Calculated properties

According to transition-state theory on optB88-vdW//r2SCAN+rVV10, the reaction Ru(EtCp)2 → C14H17Ru* + H* (by C-H scission; Ru(EtCp)2 = bis(ethylcyclopentadienyl)ruthenium) at a full inhibitor layer of 1,2,4-triazole (bound by triazole → C2H2N3* + ½ H2; 5.4 per nm²), less one molecule per cell, on bare Cu(111) (1.48 nm² cell, gas at 10 Pa) (remark: not checked against measurements; an unconfirmed saddle; assumes that the H is carried off; the inhibitors move aside, over an unknown barrier; with estimated vibrations) has a log10 of the site-normalised net rate (s⁻¹) at 150 °C, parallel reactions not considered of -15.3, a log10 of the site-normalised net rate (s⁻¹) at 250 °C, parallel reactions not considered of -12.5 and a log10 of the site-normalised net rate (s⁻¹) at 350 °C, parallel reactions not considered of -10.5. At the r2SCAN+rVV10 level, an inhibitor layer of aniline (bound by aniline + OH* → C6H6N* + H2O) on hydroxylated m-HfO2(-111) (2.3 terminal OH/nm², 2.3 bridging OH/nm²) (1.31 nm² supercell) (remark: this method missed its lab check on layers' densities and losses; the full layer is unfavourable at 200 °C and 100 Pa) shows a saturated surface coverage, with filling stopped when sites run out or the energy gain per further molecule is more than 0.5 eV below that of the first of 4.6 molecules per nm². At the transition-state theory on optB88-vdW//r2SCAN+rVV10 level, MoCl5 adsorbed on O-precovered Ru(0001) (θ = 0.25 ML, hcp hollows, 2×2 structure) (1.01 nm² supercell) (remark: not checked against measurements) shows an Arrhenius activation energy of molecular desorption at 250 °C of 3.47 eV, a log10 of the molecular desorption rate constant in s⁻¹ at 150 °C of -22.8, a log10 of the molecular desorption rate constant in s⁻¹ at 250 °C of -14.9, a log10 of the molecular desorption rate constant in s⁻¹ at 350 °C of -9.6 and a log10 of the molecular desorption rate constant in s⁻¹ at 450 °C of -5.7. At the transition-state theory on r2SCAN+rVV10 level, H2 adsorbed on a full inhibitor layer of 1,3-dimethylimidazol-2-ylidene (bound by IMe → C5H7N2* + ½ H2; 3.4 per nm²) on bare (110) face of tungsten (surface cell area 1.48 nm², p = 10 Pa) (remark: this method missed its lab check on layers' densities and losses) shows a base-10 logarithm of the equilibrium fractional coverage of the intact adsorbate at 250 °C, without reactions of -7.4. According to transition-state theory on optB88-vdW//r2SCAN+rVV10, the reaction AlCl3 → AlCl2* + Cl* at a full inhibitor layer of butanethiol (bound by BuSH → C4H9S* + ½ H2; 5.9 per nm²) on bare (110) face of molybdenum (surface cell area 1.54 nm², p = 10 Pa) (remark: not checked against measurements; from a constrained structure, not a true saddle; other bonds change too; the inhibitors move aside, over an unknown barrier; the top may be a constrained point on the way into the layer; with estimated vibrations) has a log10 of the site-normalised net rate (s⁻¹) at 150 °C, parallel reactions not considered of -27.8, a log10 of the site-normalised net rate (s⁻¹) at 250 °C, parallel reactions not considered of -22.4 and a log10 of the site-normalised net rate (s⁻¹) at 350 °C, parallel reactions not considered of -18.7. According to r2SCAN+rVV10, the reaction O-[C3H9Si]* + NiCp2 → O-Ni(C5H5)* + [C3H9Si]C5H5 (NiCp2 = bis(cyclopentadienyl)nickel) at a full inhibitor layer of (dimethylamino)trimethylsilane (bound by SiMe3(NMe2) + H* → SiC3H9* + C2H7N; 2.8 per nm²) on non-crystalline SiO2 with 4.1 surface OH groups per square nanometer (1.45 nm² supercell) (remark: not checked against measurements; one patch of a glass that a learned potential made; the slab has a lower form) has a ΔE_TS (vs. separated reactants) of 2.73 eV, an activation energy from the adsorbed state of 3.28 eV and a reaction energy from the separated reactants to the separated products of 1.83 eV. At the transition-state theory on r2SCAN+rVV10 level, the reaction [C4H9S]* + InMe3 → Me* + [C4H9S]InMe2 (InMe3 = trimethylindium) at a full inhibitor layer of butanethiol (bound by BuSH → C4H9S* + ½ H2; 5.6 per nm²), less one molecule per cell, on bare TiN(100) (1.78 nm² cell, gas at 10 Pa) (remark: not checked against measurements; from a constrained structure, not a true saddle; in the adsorbed product the ligand only bridges to the surface; its electronic state is in doubt; the products lie above the transition state; the reference layer relaxed to a lower form; the separated products may be too high; the top may be a constrained point on the way into the layer; with estimated vibrations) shows a log10 of the site-normalised net rate (s⁻¹) at 150 °C, parallel reactions not considered of -8.7, a log10 of the site-normalised net rate (s⁻¹) at 250 °C, parallel reactions not considered of -5.9 and a log10 of the site-normalised net rate (s⁻¹) at 350 °C, parallel reactions not considered of -4.1. According to transition-state theory on optB88-vdW//r2SCAN+rVV10, the reaction Si-H* + Si3H8 → Si-SiH2(SiH3)* + SiH4 on H–Si(110) (every top-layer Si singly H-terminated) (surface cell area 1.25 nm², p = 10 Pa) (remark: r2SCAN+rVV10 missed its lab check on sticking probabilities; with estimated vibrations) has a log10[k(250 °C)/s⁻¹] for the adsorbed precursor state reacting of -12.0. According to transition-state theory on r2SCAN+rVV10, bis(cyclopentadienyl)dihydridomolybdenum adsorbed on non-crystalline Ta2O5 with 4.7 surface OH groups per square nanometer (1.27 nm² supercell) (remark: not checked against measurements; one patch of a glass that a learned potential made; the slab has a lower form) has an Arrhenius activation energy of molecular desorption at 250 °C of 1.22 eV, a log₁₀ of the Arrhenius prefactor for desorption of the intact molecule, in s⁻¹, at 250 °C of 17.7, a log10 of the molecular desorption rate constant in s⁻¹ at 150 °C of 3.2, a log10 of the molecular desorption rate constant in s⁻¹ at 250 °C of 6.0, a log10 of the molecular desorption rate constant in s⁻¹ at 350 °C of 7.9 and a log10 of the molecular desorption rate constant in s⁻¹ at 450 °C of 9.2. At the HSE06-D3(BJ)//r2SCAN+rVV10 level, the reaction [C8H17O3P]H* + Ru(EtCp)2 → [C8H17O3P]Ru(EtCp)* + EtCpH (Ru(EtCp)2 = bis(ethylcyclopentadienyl)ruthenium) at a full inhibitor layer of octylphosphonic acid (bound by OctPO3H2 + NH2* → PC8H18O3* + NH3; 4.3 per nm²), less one molecule per cell, on a-Si3N4 surface bearing 4.3 NH2 groups and 4.3 NH groups per nm² (1.16 nm² supercell) (remark: not checked against measurements; its edge-sharing tetrahedra may be unusually reactive; one patch of a glass that a learned potential made; the reference layer relaxed to a lower form; the slab has a lower form) shows an energy of the adsorbed products relative to the separated reactants of 1.35 eV. At the ωB97M-V//r2SCAN+rVV10 level, bis(ethylcyclopentadienyl)ruthenium adsorbed on a full inhibitor layer of aniline (bound by aniline → C6H6N* + H*; 2.7 per nm²), less one molecule per cell, on bare amorphous Al2O3 (1.11 nm² cell) (remark: not checked against measurements; crowded by its periodic images; one patch of a glass that a learned potential made) shows an energy of molecular adsorption, with negative values meaning bound of -1.53 eV.